First-principles data

When the Zn$_{\mathrm{Al}}$–Si$_{\mathrm{Al}}$ center in α-Al$_{2}$O$_{3}$ (minimum-energy configuration at every charge state) is calculated with r²SCAN (remark: the supercell may bias an open shell's anisotropy; not checked against measurements), the slope of the formation energy with tensile biaxial strain in the (001) plane (charge +1, Fermi level at the valence band top) is 42 meV/%, the slope of the formation energy with tensile strain under uniaxial stress along [100] (charge +1, Fermi level at the valence band top, minimum over orientations) is -10 meV/% and the slope of the formation energy with tensile strain under uniaxial stress along [100] (charge +1, Fermi level at the valence band top, maximum over orientations) is 37 meV/%.